Simulation summary

Crystal  Case  Method  Result
reactant complex of the gas-phase protolysis WH2Cp2 + CH3CH(CH3)OH → WH(CH3CH(CH3)O)Cp2 + H2  multiplicity: singlet  ωB97X-D3(BJ)  scissile W–H bond distance 1.71 Å; Mayer bond order (MBO) of the W–H bond cleaved during the reaction 0.86; scissile H–O bond distance 0.98 Å; Mayer bond order (MBO) of the H–O bond cleaved during the reaction 0.91; tungsten–oxygen distance for the bond that the reaction forms 3.72 Å; W-O Mayer bond order (bond formed by the reaction) 0.00
gas-phase ligand exchange between WHBr$_4$ and AlH$_3$ to form WH$_2$Br$_3$ and AlH$_2$Br  -  ωB97X-D3(BJ)  length of the newly formed W–H bond in the first product 1.66 Å; BO_Mayer(W–H) of the new bond in product 1 0.92; q_W (Hirshfeld, product 1) 0.35 e; Al-Br distance (new bond, second product) 2.25 Å; Mayer bond order of the new Al-Br bond in the second product 1.18; Hirshfeld charge of the aluminum atom in the second product 0.49 e